First-principles data

When a hafnium atom occupying a titanium lattice site in lead zirconate titanate 50/50 (space group #160) is calculated with r2SCAN, the nearest-neighbour Hf–O distance, charge state +1 is 2.02 Å, the off-centre displacement of the Hf atom at charge +1 is 0.07 Å, the nearest-neighbour Hf–O distance, charge state 0 is 2.02 Å and the off-centre displacement of the Hf atom at charge 0 is 0.06 Å.
We ran r2SCAN on Hf on Sn's site in Zn2SnO4 (space group P4122) and found that its nearest-neighbour Hf–O distance, charge state 0 is 2.02 Å and its off-centre displacement of the Hf atom at charge 0 is 0.05 Å.
We ran HSE06 on a hafnium atom occupying a titanium lattice site in rutile titania (space group #136) (remark: this charge state isn't settled) and found that its nearest-neighbour Hf–O distance, charge state +2 is 1.96 Å, its off-centre displacement of the Hf atom at charge +2 is 0.39 Å, its nearest-neighbour Hf–O distance, charge state 0 is 2.06 Å and its off-centre displacement of the Hf atom at charge 0 is 0.00 Å.
We ran DD-RSH-CAM on a hafnium atom occupying an aluminum lattice site in alpha-aluminium oxide and found that its nearest-neighbour Hf–O distance, charge state -3 is 1.99 Å, its off-centre displacement of the Hf atom at charge -3 is 0.31 Å, its nearest-neighbour Hf–O distance, charge state -5 is 2.14 Å and its off-centre displacement of the Hf atom at charge -5 is 0.33 Å.
When a hafnium atom occupying an aluminum lattice site in magnesium aluminum oxide spinel (space group #227) is calculated with DD-RSH-CAM, the nearest-neighbour Hf–O distance, charge state +1 is 2.05 Å, the off-centre displacement of the Hf atom at charge +1 is 0.00 Å, the nearest-neighbour Hf–O distance, charge state 0 is 2.07 Å, the off-centre displacement of the Hf atom at charge 0 is 0.01 Å, the nearest-neighbour Hf–O distance, charge state -1 is 2.13 Å and the off-centre displacement of the Hf atom at charge -1 is 0.25 Å.
We ran r2SCAN on a hafnium atom occupying a bismuth lattice site in orthorhombic SBT (space group #36) and found that its nearest-neighbour Hf–O distance, charge state +1 is 1.96 Å and its off-centre displacement of the Hf atom at charge +1 is 0.32 Å.
When a hafnium atom occupying a zinc lattice site in IGZO (space group #160) is calculated with HSE06, the nearest-neighbour Hf–O distance, charge state +2 is 1.97 Å and the off-centre displacement of the Hf atom at charge +2 is 0.06 Å.
We ran DD-RSH-CAM on a hafnium atom occupying a zinc lattice site in zinc(II) oxide and found that its nearest-neighbour Hf–O distance, charge state +2 is 1.95 Å and its off-centre displacement of the Hf atom at charge +2 is 0.05 Å.
We ran HSE06 on a hafnium atom occupying a magnesium lattice site in magnesia and found that its nearest-neighbour Hf–O distance, charge state +2 is 2.08 Å, its off-centre displacement of the Hf atom at charge +2 is 0.00 Å, its nearest-neighbour Hf–O distance, charge state 0 is 2.20 Å and its off-centre displacement of the Hf atom at charge 0 is 0.00 Å.
When a hafnium atom occupying a niobium lattice site in ferroelectric LN is calculated with DD-RSH-CAM, the nearest-neighbour Hf–O distance, charge state +3 is 1.92 Å, the off-centre displacement of the Hf atom at charge +3 is 0.36 Å, the nearest-neighbour Hf–O distance, charge state -1 is 2.00 Å and the off-centre displacement of the Hf atom at charge -1 is 0.05 Å.
When a hafnium atom occupying a zirconium lattice site in zirconium oxide (space group #137) is calculated with r2SCAN, the nearest-neighbour Hf–O distance, charge state +2 is 2.00 Å and the off-centre displacement of the Hf atom at charge +2 is 0.29 Å.
When a hafnium atom occupying a beryllium lattice site in bromellite (beryllia) is calculated with HSE06, the nearest-neighbour Hf–O distance, charge state +2 is 1.91 Å, the off-centre displacement of the Hf atom at charge +2 is 0.15 Å, the nearest-neighbour Hf–O distance, charge state +1 is 1.93 Å, the off-centre displacement of the Hf atom at charge +1 is 0.25 Å, the nearest-neighbour Hf–O distance, charge state 0 is 2.02 Å and the off-centre displacement of the Hf atom at charge 0 is 0.32 Å.
When a hafnium atom occupying a titanium lattice site in cubic strontium titanium oxide (space group #221) is calculated with DD-RSH-CAM (remark: this charge state isn't settled), the nearest-neighbour Hf–O distance, charge state +2 is 1.94 Å, the off-centre displacement of the Hf atom at charge +2 is 0.21 Å, the nearest-neighbour Hf–O distance, charge state +1 is 2.04 Å, the off-centre displacement of the Hf atom at charge +1 is 0.03 Å, the nearest-neighbour Hf–O distance, charge state 0 is 2.04 Å and the off-centre displacement of the Hf atom at charge 0 is 0.00 Å.
We ran r2SCAN on a hafnium atom occupying an yttrium lattice site in rhombohedral yttrium oxide fluoride (space group #166) (remark: this charge state isn't settled) and found that its nearest-neighbour Hf–O distance, charge state 0 is 2.07 Å, its off-centre displacement of the Hf atom at charge 0 is 0.24 Å, its nearest-neighbour Hf–O distance, charge state -1 is 2.01 Å and its off-centre displacement of the Hf atom at charge -1 is 0.13 Å.